DFT results

We ran r2SCAN+rVV10 on an m-HfO$_2$ (111) slab in vacuum (P21/c, 5 cation layers) (in-plane lattice relaxed, with areas as cut, bare) (remark: not checked against measurements) and found that its cation interlayer distance d_1,2, counted from the surface and averaged over the two sides of the slab is 2.831 Å and its cation interlayer distance d_2,3, counted from the surface and averaged over the two sides of the slab is 2.850 Å.

We ran r2SCAN+rVV10 on a free-standing (101) film of 8 cation layers cut from tetragonal (P42/nmc) Hf0.5Zr0.5O2 (indexed on a 3.6 × 3.6 × 5.2 Å cell, Hf and Zr in alternate planes, bare) (remark: not checked against measurements) and found that its cation interlayer distance d_1,2, counted from the surface and averaged over the two sides of the slab is 2.891 Å, its cation interlayer distance d_2,3, counted from the surface and averaged over the two sides of the slab is 2.937 Å, its cation interlayer distance d_3,4, counted from the surface and averaged over the two sides of the slab is 2.939 Å and its cation interlayer distance d_4,5, counted from the surface and averaged over the two sides of the slab is 2.940 Å.

We ran r2SCAN+rVV10 on a (111) slab in vacuum with 5 cation layers cleaved from bulk cubic ZrO$_2$ (space group P$\bar{4}$3m) (at +1.5% biaxial strain, bare, held to its symmetry) (remark: not checked against measurements; keeps its phase only while its symmetry is held) and found that its cation interlayer distance d_1,2, counted from the higher-vacuum-level face is 2.853 Å, its cation interlayer distance d_2,3, counted from the higher-vacuum-level face is 2.902 Å, its cation interlayer distance d_3,4, counted from the higher-vacuum-level face is 2.899 Å and its cation interlayer distance d_4,5, counted from the higher-vacuum-level face is 2.854 Å.